We ran HSE06 hybrid DFT on a complex of a fluorine-on-nitrogen substitution and a phosphorus-on-nitrogen substitution in GaN (charge +1, spin 1/2, about C1 symmetry, nucleus: N with 4 Ga at 1.92 to 1.96 Å, 3.43 Å from the atom with the most spin, mean of 2 alike) (remark: this charge is never the stable one) and found that its ¹⁴N isotropic hyperfine coupling constant is 19.1 MHz, its axial part b of the ¹⁴N hyperfine interaction (A∥ = a_iso + 2b) is 2.84 MHz, its integrated spin magnetization in the atom's Voronoi volume is 0.061 electrons, its net s-electron spin within the atom's projector augmented-wave sphere is 0.007 electrons and its integrated p spin density inside the atomic PAW sphere is 0.036 electrons.
We ran DD-PBE0 on HSE06 geometries on a complex of a hafnium-on-aluminum substitution and interstitial hydrogen in AlN (charge -1, spin 1/2, about C1 symmetry, nucleus: N with 4 Al at 1.86 to 1.91 Å, 3.62 Å from the atom with the most spin) and found that its ¹⁴N isotropic hyperfine coupling constant is 26.4 MHz, its axial part b of the ¹⁴N hyperfine interaction (A∥ = a_iso + 2b) is 1.78 MHz, its ¹⁴N nuclear quadrupole coupling constant is -0.22 MHz and its integrated spin magnetization in the atom's Voronoi volume is 0.050 electrons.
We ran PBEsol on HSE06 geometries on a complex of an oxygen-on-nitrogen substitution and a vacancy on the boron sublattice in h-BN (at the measured lattice, charge 0, spin 1, about C2v symmetry, nucleus: N with 2 B at 1.40 Å, with the most spin, mean of 2 alike) and found that its ¹⁴N isotropic hyperfine coupling constant is 31.0 MHz, its axial part b of the ¹⁴N hyperfine interaction (A∥ = a_iso + 2b) is 19.0 MHz, its ¹⁴N nuclear quadrupole coupling constant is 3.87 MHz and its integrated spin magnetization in the atom's Voronoi volume is 0.785 electrons.